Calculated properties

According to revTPSS, orthorhombic NiCoW2 in Pmmm has a N(E) within ~0.2 eV of E_F of 0.735 states/eV per atom and an average Fermi velocity of 3.727 10⁵ m/s. According to DFT-PBEsol, hcp Al has a N(E) within ~0.2 eV of E_F of 0.426 states/eV per atom and an average Fermi velocity of 14.68 10⁵ m/s. According to DFT-PBE, tetragonal PbFe2BaO6 in P4/mmm (-2.4% biaxial strain in the (001) plane, other dimensions held) has a N(E) within ~0.2 eV of E_F of 0.273 states/eV per atom, a spin polarisation of the electronic states near the Fermi level of -7.50 %, a highest spin moment of any atom of 2.666 μB and a mean in-plane stress (negative in compression) of -9.077 GPa. According to revPBE, cubic Ga2AgAu in Fm-3m (at 6 GPa) has a N(E) within ~0.2 eV of E_F of 0.376 states/eV per atom and an average Fermi velocity of 11.16 10⁵ m/s. At the DFT-PBEsol level, tetragonal NiFeN in P4/mmm (+1.5% biaxial strain in the (001) plane, other dimensions held) shows a N(E) within ~0.2 eV of E_F of 0.744 states/eV per atom, an average Fermi velocity of 2.679 10⁵ m/s, a spin polarisation of the electronic states near the Fermi level of -10.44 %, a highest spin moment of any atom of 2.197 μB, a strain energy of 7.021 meV per atom and a mean in-plane stress (negative in compression) of 7.775 GPa. According to PBE+D3(BJ), hexagonal WTaSe2Te2 in P-6m2 (-0.75% biaxial strain in the (0001) plane) has a N(E) within ~0.2 eV of E_F of 0.806 states/eV per atom, a strain energy of 0.374 meV per atom and a mean in-plane stress (negative in compression) of -0.731 GPa. At the DFT-PBEsol level, hexagonal RuCo2PdGe2 in P-6m2 (at 5 GPa) shows a N(E) within ~0.2 eV of E_F of 1.189 states/eV per atom, a spin polarisation of the electronic states near the Fermi level of -43.57 % and a highest spin moment of any atom of 0.888 μB. At the PBEsol+D3(BJ) level, hexagonal GaAlBa in P-6m2 shows a N(E) within ~0.2 eV of E_F of 0.735 states/eV per atom, an average Fermi velocity of 2.918 10⁵ m/s, a VRH shear modulus G of 26.85 GPa, an E_Hill of 66.65 GPa, an elastic stiffness constant C11 of 88.35 GPa and an elastic stiffness constant C12 of 37.42 GPa.